DFT results

[r²SCAN + SOC] Bi₆Ti₃WO₁₈ (P1, No. 1): SOC-induced valence-band spin splitting = 11 meV, conduction-electron spin splitting = 42 meV, CB spin-splitting coefficient α = 0.34 eV Å
[r2SCAN meta-GGA] La2PtZn7 (P-4m2): lightness (L*) = 82, a* coordinate in CIELAB color space = 1, CIE b* = 3, C* value in CIELAB color space = 3
[r2SCAN meta-GGA] Pd₂P (Fm3̄m, No. 225): imaginary dielectric function ε_2 (interband only) at 3 eV = 5.2, imaginary dielectric function ε_2 (interband only) at 5 eV = 11
[r2SCAN meta-GGA] CaAu₆Zn₂ (P6/mmm, No. 191) (remark: metallic, and in good metals electrons carry most of the heat): Pugh's ratio B/G = 3.94, P-wave velocity V_P = 3.28 km s⁻¹, shear wave velocity = 1.43 km s⁻¹, average sound velocity = 1.62 km s⁻¹, Debye temp. = 174 K, κ_min = 0.45 W/m·K